First-principles data

| Crystal | Space group | System | Functional | Remark | Result |
|---|---|---|---|---|---|
| Al vacancy on the Al/Zr-terminated (001) surface of CrB-type ZrAl | - | ideal bulk termination | PBEsol | not checked against measurements; this ideal face wouldn't be stable in equilibrium | 300 °C effective formation energy referred to the bulk crystal at stoichiometry 0.65 eV |
| platinum dialuminide | Fm-3m, no. 225 | Pt_Al-V_Al pair | RPBE | the same calculation in r2SCAN missed its lab check on diffusion in compounds; its lowest form is 2 × Al vacancy plus Pt interstitial | effective energy of formation of the defect at 300 °C, stoichiometric crystal 3.57 eV |
| Al vacancy on Al-terminated D513 Cu2Al3(0001) | - | ideal bulk termination | PBEsol | not checked against measurements; another, rearranged cut of this plane is lower; this ideal face wouldn't be stable in equilibrium | 300 °C effective formation energy referred to the bulk crystal at stoichiometry 1.41 eV |
| nickel monosilicide | Pnma, no. 62 | interstitial Ni | r2SCAN | not checked against measurements | effective energy of formation of the defect at 300 °C, stoichiometric crystal 1.34 eV |
| diplatinum silicide | I4/mmm, no. 139 | Pt monovacancy | RPBE | the same calculation in r2SCAN missed its lab check on diffusion in compounds | effective energy of formation of the defect at 300 °C, stoichiometric crystal 1.05 eV |
| Si adatom on Si-terminated W5Si3-type W5Si3(110) | - | top atoms rearranged into the most stable geometry found in the bulk-terminated surface cell | RPBE | not checked against measurements | 300 °C effective formation energy referred to the bulk crystal at stoichiometry 0.85 eV |
| the Nb vacancy on Al-terminated D022 Al3Nb(110) | - | ideal cut, lowest-energy termination | PBEsol | not checked against measurements | 300 °C effective formation energy referred to the bulk crystal at stoichiometry 2.22 eV |
| Ni vacancy on the Al/Ni-terminated (211) surface of CsCl-type NiAl | - | ideal bulk termination | r2SCAN | not checked against measurements | 300 °C effective formation energy referred to the bulk crystal at stoichiometry 0.22 eV |
| the Ti vacancy on Al/Ti-terminated Cmmm Al2Ti(010) | - | ideal cut, lowest-energy termination, with the a axis shorter than b | RPBE | not checked against measurements; uses lower magnetic states in which it wasn't relaxed | 300 °C effective formation energy referred to the bulk crystal at stoichiometry 0.31 eV |
| Cu adatom on the mixed Al–Cu termination of C2/m CuAl(20-1) | - | ideal cut, cell with β = 125° | r2SCAN | not checked against measurements; a lower form of the defect may exist; another, rearranged cut of this plane is lower; this ideal face wouldn't be stable in equilibrium | 300 °C effective formation energy referred to the bulk crystal at stoichiometry 0.19 eV |
| single titanium atom adsorbed on the Si-terminated (111) facet of TiSi2 in the C54 phase | - | top atoms shifted to the lowest form found in the cut's own cell, with a the shortest axis and c the longest | RPBE | not checked against measurements | 300 °C effective formation energy referred to the bulk crystal at stoichiometry 0.72 eV |
| titanium monosilicide | Pnma, no. 62 | Si_Ti-V_Ti pair | r2SCAN | this method missed its lab check on diffusion in compounds; its lowest form is 2 × Ti vacancy plus Si interstitial; uses lower magnetic states in which it wasn't relaxed | effective energy of formation of the defect at 300 °C, stoichiometric crystal 5.70 eV |
| Al vacancy on Al-terminated D019 Al3Y(10-11) | - | most stable termination, unreconstructed | r2SCAN | not checked against measurements; uses lower magnetic states in which it wasn't relaxed; this ideal face wouldn't be stable in equilibrium | 300 °C effective formation energy referred to the bulk crystal at stoichiometry 0.25 eV |
| AlCu3 | Pmmn, no. 59 | Cu_Al-V_Al pair, a < b setting | RPBE | the same calculation in r2SCAN missed its lab check on diffusion in compounds; its lowest form is Cu vacancy plus 2 × Cu on Al's site | effective energy of formation of the defect at 300 °C, stoichiometric crystal 1.47 eV |
| Hf adatom on HfSi2(021) (C49 structure, Si-terminated) | - | ideal bulk termination | r2SCAN | not checked against measurements; uses lower magnetic states in which it wasn't relaxed; another, rearranged cut of this plane is lower; this ideal face wouldn't be stable in equilibrium | 300 °C effective formation energy referred to the bulk crystal at stoichiometry 2.06 eV |
| palladium monosilicide | Pnma, no. 62 | Si_Pd-V_Pd pair | RPBE | the same calculation in r2SCAN missed its lab check on diffusion in compounds | effective energy of formation of the defect at 300 °C, stoichiometric crystal 1.82 eV |
| Al3Os2 | I4/mmm, no. 139 | Os monovacancy | RPBE | the same calculation in r2SCAN missed its lab check on diffusion in compounds; uses lower magnetic states in which it wasn't relaxed | effective energy of formation of the defect at 300 °C, stoichiometric crystal 1.66 eV |
| single Al adatom on the Al-terminated (001) surface of D0_22-Al3Ta | - | most stable termination, unreconstructed | RPBE | not checked against measurements; this ideal face wouldn't be stable in equilibrium | 300 °C effective formation energy referred to the bulk crystal at stoichiometry -0.02 eV |
| Rh2Si | Pnma, no. 62 | interstitial Rh | r2SCAN | not checked against measurements | effective energy of formation of the defect at 300 °C, stoichiometric crystal 4.14 eV |
| Al vacancy on the Al/Li-terminated (111) surface of L1_2 Al3Li | - | top atoms rearranged into the most stable geometry found in the bulk-terminated surface cell | PBEsol | not checked against measurements; its lowest form is Al vacancy plus Li on Al's site plus Al on Li's site; a lower form of the defect may exist; this form of the face wouldn't be stable in equilibrium | 300 °C effective formation energy referred to the bulk crystal at stoichiometry 0.34 eV |
| Si adatom on Si-terminated A15 Mo3Si(110) | - | most stable termination, unreconstructed | PBEsol | not checked against measurements | 300 °C effective formation energy referred to the bulk crystal at stoichiometry 0.41 eV |
| Si vacancy on the Si/Zr-terminated (211) surface of CuAl2-type Zr2Si | - | most stable termination, unreconstructed | PBEsol | not checked against measurements; this ideal face wouldn't be stable in equilibrium | 300 °C effective formation energy referred to the bulk crystal at stoichiometry 0.68 eV |
| Si adatom on CaSi(110) (CrB-type, Ca-terminated) | - | most stable termination, unreconstructed | RPBE | not checked against measurements; its lowest form is Si vacancy plus 2 × Si adatom; uses lower magnetic states in which it wasn't relaxed; this ideal face wouldn't be stable in equilibrium | 300 °C effective formation energy referred to the bulk crystal at stoichiometry -0.12 eV |
| the Al adatom on Al-terminated C15 Al2Lu(111) | - | ideal cut, lowest-energy termination | RPBE | not checked against measurements | 300 °C effective formation energy referred to the bulk crystal at stoichiometry 0.96 eV |
| Ni adatom on Ni-terminated δ-Ni2Si(100) | - | most stable termination, unreconstructed | r2SCAN | not checked against measurements | 300 °C effective formation energy referred to the bulk crystal at stoichiometry 0.39 eV |
| single Al adatom on the Al-terminated (110) surface of D0_22-Al3Ti | - | most stable termination, unreconstructed | PBEsol | not checked against measurements; uses lower magnetic states in which it wasn't relaxed | 300 °C effective formation energy referred to the bulk crystal at stoichiometry 0.23 eV |
| adatom of silicon on the B20 RhSi(100) surface terminated by both rhodium and silicon | - | most stable termination, unreconstructed | RPBE | not checked against measurements | 300 °C effective formation energy referred to the bulk crystal at stoichiometry 1.08 eV |
| the Nb adatom on Si-terminated C40 NbSi2(10-11) | - | ideal cut | RPBE | not checked against measurements; its lowest form is Nb on Si's site plus Si adatom; may depend on the cell's size; uses lower magnetic states in which it wasn't relaxed; another, rearranged cut of this plane is lower; this ideal face wouldn't be stable in equilibrium | 300 °C effective formation energy referred to the bulk crystal at stoichiometry 0.68 eV |
| Ru adatom on RuSi(111) (CsCl-type, Si-terminated) | - | most stable termination, unreconstructed | PBEsol | not checked against measurements; this ideal face wouldn't be stable in equilibrium | 300 °C effective formation energy referred to the bulk crystal at stoichiometry 1.19 eV |
| yttrium monosilicide | Cmcm, no. 63 | interstitial Y | r2SCAN | not checked against measurements | effective energy of formation of the defect at 300 °C, stoichiometric crystal 6.56 eV |
| Al3Ru2 | I4/mmm, no. 139 | Al_Ru-V_Ru pair | r2SCAN | this method missed its lab check on diffusion in compounds; uses lower magnetic states in which it wasn't relaxed | effective energy of formation of the defect at 300 °C, stoichiometric crystal 3.60 eV |
| Al vacancy on Al-terminated D023 Al3Zr(101) | - | most stable termination, unreconstructed | RPBE | not checked against measurements | 300 °C effective formation energy referred to the bulk crystal at stoichiometry 0.34 eV |